Simulation summary

Calculations on the dissociation of gaseous V(OH)2⁻ into V(OH)⁻ and OH with ωB97M-V//ωB97X-D3(BJ) (remark: not checked against measurements; a ground state's spin is unsure; spin-contaminated) yield a dissociation energy at 0 K of 4.67 eV.

With HSE06 on r2SCAN geometries, we obtain for an O atom (bonded to 1 In and 2 Ga; 2.98 Å from the defect) at an O vacancy (charge 0; the missing O was bonded to 2 Ga and 1 Zn; nearest metals Ga at 1.4 Å, Ga at 1.6 Å, Zn at 2.2 Å, Ga at 3.3 Å and In at 3.3 Å) in amorphous InGaZnO4 of low density (5.24 g/cm³) (remark: such values missed their lab check; a learned potential made the glass) a C_Q (e²qQ/h) of ¹⁷O of 3.98 MHz.

Calculations on the reaction BuPO3H2 → PC4H10O3* + H* (BuPO3H2 = butylphosphonic acid) on amorphous HfO2 with 6.7 OH/nm² (lateral cell area 1.19 nm², under 10 Pa of gas) with transition-state theory on HSE06-D3(BJ)//r2SCAN+rVV10 (remark: r2SCAN+rVV10 missed its lab check on sticking probabilities; no saddle was found; one patch of a glass that a learned potential made; the product can fall back, so it assumes a further step that takes 1 s) yield a log₁₀ of the net reaction rate per surface site (s⁻¹) at 150 °C, side reactions ignored of 4.3, a log₁₀ of the net reaction rate per surface site (s⁻¹) at 250 °C, side reactions ignored of 4.3, a log₁₀ of the net reaction rate per surface site (s⁻¹) at 350 °C, side reactions ignored of 2.5 and a log₁₀ of the net reaction rate per surface site (s⁻¹) at 450 °C, side reactions ignored of -0.3.

With RPBE ΔSCF on r2SCAN+rVV10 geometries, we obtain for a Cl atom (in Cl4Ta; bonded to Ta, and to Mo of the surface; one of 2 alike) of the adsorbed product of the step TaCl5 → TaCl4* + Cl* on bare Mo(110) (coverage 0.89 per nm²) (remark: not checked against measurements; the product may have lower forms) a Cl 2p3/2 XPS chemical shift (work function of the adsorbate-free surface added) from the average of the chemically distinct Cl atoms bonded to Ta in gas-phase TaCl5 of -2.30 eV.

Calculations on a lithium vacancy (V(Li)) in cubic Al3Li (Pm-3m) with PBEsol + transition-state theory with r2SCAN vibrations (remark: the same calculation in r2SCAN missed its lab check on diffusion in compounds; a lower path may exist) yield a log10 Dd (Dd in cm²/s, diffusivity of the defect itself, T = 300 °C) of -10.8.

Calculations on the N-for-O substitution in amorphous In-Zn oxide with 5 In to every 1 Zn (O site with d(O–Zn) = 1.93 Å and d(O–In) = 2.10, 2.14 Å in the defect-free cell) with r2SCAN meta-GGA (remark: a learned potential made the glass; not checked against measurements, and a related check on crystals missed; a single hole may be bound too weakly; one site in one model) yield a trap depth Ec − Et (+1/0) of -0.09 eV and a trap level Et − Ev (+1/0) of 1.03 eV.

With transition-state theory on r2SCAN+rVV10, we obtain for the reaction Ru(EtCp)(dmpd) → C14H19Ru* + H* (by C-H scission; Ru(EtCp)(dmpd) = (2,4-dimethylpentadienyl)(ethylcyclopentadienyl)ruthenium) at a full inhibitor layer of acetylacetone (enol) (bound by Hacac → C5H7O2* + ½ H2; 2.5 per nm²) on clean Ru(0001) (lateral cell area 1.57 nm², under 10 Pa of gas) (remark: not checked against measurements; assumes that the H is carried off; the inhibitors move aside, over an unknown barrier; with estimated vibrations) a log₁₀ of the net reaction rate per surface site (s⁻¹) at 150 °C, side reactions ignored of -8.0, a log₁₀ of the net reaction rate per surface site (s⁻¹) at 250 °C, side reactions ignored of -6.7 and a log₁₀ of the net reaction rate per surface site (s⁻¹) at 350 °C, side reactions ignored of -5.7.

With rev-vdW-DF2//r2SCAN+rVV10, we obtain for the reaction HCl(g) → HCl(surface, split or whole) on reorganized amorphous Al2O3 surface with OH termination after HCl adsorption to a coverage of 3.6 nm⁻² (A = 1.11 nm² per surface cell) (remark: not checked against measurements; a rebuilt layer, which a real surface needn't reach; one patch of a glass that a learned potential made) a mean energy change of the reaction on going from zero to this coverage of -1.07 eV and an interval-averaged reaction energy (coverage from 1.8/nm² to the current coverage) of -0.95 eV.

With B2GP-PLYP-D3(BJ)//ωB97X-D3(BJ), we obtain for the gas-phase dissociative electron attachment e⁻ + Ni(MeCp)F → Ni(MeCp) + F⁻ (remark: not checked against measurements) a thermodynamic threshold (T = 0 K) of 1.33 eV.

Calculations on the reaction Al-O + H2O → Al-OH + H-O of one molecule with one Al-O bond in amorphous HfAl2O5 network (at a representative 1.77 Å Al–O bond, with the attacked Al coordinated by 4 O, and the leaving O by 2 Al and 1 Hf at 113° and 142° to that bond) with transition-state theory on r2SCAN+rVV10 (remark: not checked against measurements; a learned potential made the glass; other bonds change too; may be several orders of magnitude too high; the search is unsure in glasses with a metal; rough, as the saddle's unstable mode wasn't resolved; the attacked bond doesn't fully break; a higher saddle may lie on the way; no tunnelling or back reaction) yield a log₁₀ k_eff (effective rate per bond in s⁻¹, equilibrium with 1 bar gas, 25 °C) of -15.6.

With RPBE//rev-vdW-DF2, we obtain for Mo(NH3)(CO)3* → Mo(CO)3* + NH3* on the Mo/N-terminated β-Mo2N(001) surface an ETS − EIS, with the adsorbed reactant as initial state of 0.75 eV.

With PBE0-D3(BJ)//ωB97X-D3(BJ), we obtain for the gas-phase dissociative ionization e⁻ + RhCp(cod) → RhCp + cod⁺ + 2 e⁻ (cod: 1,5-cyclooctadiene) (remark: not checked against measurements) a thermodynamic threshold (T = 0 K) of 11.95 eV.

With B3LYP-D4/C-PCM with no outer waters, we obtain for aqueous [Ni(C2H4N4)(OH)(H2O)4]⁺ (octahedral, triplet, ligand bound by 1 ring N, protonated at ring N; ligand, in any protonation state: 3-amino-1,2,4-triazole) an O-H bond distance (most positive H) of 0.971 Å, a ZPE of 495.2 kJ/mol and a CN of Ni of 6.

Calculations on the etch step (*N)2(*NH)SiH + HF(g) → (*N)2(*NH)SiF + H2(g) (HF replacing H) on β-Si3N4(0001) with NH2 and NH coverages of 6.0 and 6.0 nm⁻² (1.50 nm² slab model) with r2SCAN+rVV10 yield a highest occupied eigenvalue of the reacted slab, referenced to the vacuum level, with no gas-phase products present of -4.42 eV, a bottom of the slab's unoccupied states relative to vacuum at the end of the step, with any evolved gas removed of -0.56 eV and a change in outward dipole moment per cell after the reaction step and removal of any gaseous product, relative to the surface before the step of -0.07 e Å.

With rev-vdW-DF2, we obtain for the transition state of silicon in-diffusion at the Al–Sc-terminated Al3Sc(111) surface (Si areal density 1.1 nm⁻², path endpoints: lowest-energy sites on the surface and up to 2.15 Å below it) (remark: the saddle leads to a state with a displaced host atom) a signed vertical distance of Si above the clean slab's top atoms of 1.14 Å, a Si–Al nearest-neighbour distance of 2.40 Å and a partial charge on Si from Bader analysis of -1.60 e.

With HSE06 on r2SCAN geometries, we obtain for heavily nitrogen-doped 4H-SiC (P6_3mc) with 1.56% silicon-site substitution (7.6×10²⁰ cm⁻³) (uncharged dopants in a regular array, each on a quasi-cubic site next to 4 carbon atoms, r2SCAN lattice as before doping, mirror-only site symmetry, SOC ignored) (remark: not checked against measurements; another form is close in energy, and other methods may prefer it) an electron–dopant scattering potential (rms matrix element × cell volume) for states 1.18 Å⁻¹ apart and 0.00 eV from the band edge of 41 eV Å³.

Calculations on AlN(10-10), with one OH on each top Al and one H on each top N, after replacing 6.5 OH per nm² by F (A = 0.93 nm² per surface cell) with r2SCAN+rVV10 (remark: from a provisional projection; the starting surface has a lower form) yield an average Al-N back-bond ICOHP before surface modification (bonds that stay intact, surface Al that receives 1 added F) of -5.43 eV and a mean ICOHP of the intact Al–N back bonds after modification, for surface Al bonded to 1 added F of -5.44 eV.

With r2SCAN with HSE06 band edges + a polaron self-interaction correction, we obtain for yttrium incorporated on the gallium sublattice (Y(Ga)) in α-Ga2O3 a ZPL (e⁻ capture at q = +1) of 3.81 eV, a reorganization energy for electron capture by the q = +1 defect of 1.34 eV, an average vibrational quantum for electron capture by a centre of charge +1 of 54 meV, a Huang–Rhys factor S (lower bound, electron capture, q = +1) of 24.6, a classical energy barrier to non-radiative electron capture by the defect in charge state +1 of 1.14 eV and a full width at half maximum of the emission band at 300 K for electron capture at charge +1 of 0.72 eV.

With r2SCAN meta-GGA, we obtain for interstitial hydrogen in amorphous indium gallium zinc oxide (In:Ga:Zn = 2:2:1) (q = -1, d(H–In) = 1.94 Å, 1.95 Å, d_min(H···O) = 2.55 Å) (remark: a learned potential made the glass; this method's wavenumbers just missed their lab check) a frequency of the highest harmonic H mode of 1260 1/cm and a QB(H) of -0.47 e.

Calculations on the reaction O-H* + Ru(EtCp)2 → O-Ru(EtCp)* + EtCpH (Ru(EtCp)2 = bis(ethylcyclopentadienyl)ruthenium) at a full inhibitor layer of pivalic acid (bound by tBuCOOH + OH* → C5H9O2* + H2O; 2.8 per nm²) on amorphous SiO2 with 4.1 OH per nm² (1.45 nm² cell, gas at 10 Pa) with transition-state theory on r2SCAN+rVV10 (remark: not checked against measurements; one patch of a glass that a learned potential made; the slab has a lower form; with estimated vibrations) yield a log₁₀ of the net reaction rate per surface site (s⁻¹) at 150 °C, side reactions ignored of -36.1, a log₁₀ of the net reaction rate per surface site (s⁻¹) at 250 °C, side reactions ignored of -29.9 and a log₁₀ of the net reaction rate per surface site (s⁻¹) at 350 °C, side reactions ignored of -25.6.

With ωB97M-V//ωB97X-D3(BJ), we obtain for the pre-reaction complex of the gas-phase protolysis NbI5 + N2H4 → Nb(NH2NH)I4 + HI (calculated as a singlet) (remark: not checked against measurements) an enthalpy at 298 K with respect to the infinitely separated reactants of -120.0 kJ/mol.

Calculations on Lu-substituted wurtzite GaN (16.7% cation-site substitution) ((0001) growth plane, -1% biaxial strain, disorder represented by a single quasi-random Ga40Lu8N48 supercell) with DFT-LDA (remark: not checked against measurements) yield a piezoelectric coupling coefficient kt^2 of 3.2 %.

Calculations on the decomposition CH3CHCH* → CH3CCH* + H* over MnP-structured RhSi (011), Si termination, axes b < a < c with optB88-vdW//rev-vdW-DF2 (remark: not checked against measurements) yield a surface reaction energy ΔE, each adsorbate in its own cell of 0.11 eV.

Calculations on V_O with added N near the a-SiO2/a-InGaZnO4 interface (depth in a-InGaZnO4 = 0.7 Å, relative to interface 2) with HSE06 hybrid DFT (remark: one site in one model; shallow levels aren't counted; includes a wider rearrangement of the stack; its depth differs with its charge) yield a thermodynamically stable charge state with EF at the valence band maximum of amorphous InGaZnO4 of 3 e and a stable charge state at the CBM of amorphous InGaZnO4 of -1 e.